First-principles data

| crystal | space group | case | theory | remark | result |
|---|---|---|---|---|---|
| IrNiGe₂ | P2₁ | (2 0 1) surface plane, no spin | r²SCAN+rVV10 | perhaps lowered by a distortion | surface energy σ 0.92 J m⁻² |
| FeMn₂KO₆ | C2/m | - | r²SCAN+U | - | ΔHf -1.89 eV atom⁻¹ |
| Sr3WO6 | R-3 | neutral O vacancy, O-rich | r2SCAN | - | defect formation enthalpy ΔHf 6.26 eV |
| CaBeSi2S6 | P1 | - | r²SCAN+rVV10 | - | bulk modulus K 36 GPa |
| SrBaSiO₄ | P2₁2₁2₁ | - | PBEsol | - | net magnetic moment μ 0.00 μB per atom |
| TaMnMg₄N₆ | Cm | - | r2SCAN | - | max. atomic moment 1.57 μB; saturation magnetization 0.16 T; energy advantage of parallel spin alignment over the best alternative arrangement 2 meV per magnetic atom |
| Pt2BiSb | Pbcm | - | r²SCAN+rVV10 | - | cell volume per atom 21.7 Å^3/atom |
| AuCd-type IrMo | - | - | r2SCAN | - | density 16.24 g/cm^3; formation energy ΔEcp relative to the most competing phases -69 meV atom⁻¹; cohesive energy per atom 6.72 eV atom⁻¹; DOS(EF) 0.65 per eV per atom |